Calculated properties

Within DFT (r2SCAN), hexagonal Pb₃Zr₅Si (space group P6₃/mcm, #193) is found to have an E_form of -0.6 eV atom⁻¹.